1. SiO2 [I-42d], Pb substituting for Si, 1 in 16: DFT-LDA (remark: doubtful: it includes the strain energy of another functional's geometry) substitutional energy 7.7 eV